According to DFT-r2SCAN, Zr3GaO (Cmcm) has a resistivity ρ at 300 K of 42 μΩ cm.